Calculated properties

asymmetric Σ3 [1-10] tilt boundary of a (774)/(558) bicrystal of bcc Nb by PBEsol + Landauer transport (remark: the same calculation in r2SCAN missed its lab check; may depend on the cell's size) → area-specific resistance 0.684 fΩ m², average electron reflection coefficient, incident from the (774) grain 56.2 %, average electron reflection coefficient, incident from the (558) grain 56.5 %, Landauer conductance per unit area 0.8245 ×10¹⁵ S/m²
Σ3 (441)/(225)[1-10] asymmetric tilt grain boundary in rock-salt TiN by r2SCAN + Landauer transport (remark: this method missed its lab check on pure metals' clean boundaries; may not be converged) → area-specific resistance 1.11 fΩ m², average electron reflection coefficient, incident from the (441) grain 58.8 %, average electron reflection coefficient, incident from the (225) grain 58.1 %, Landauer conductance per unit area 0.5270 ×10¹⁵ S/m²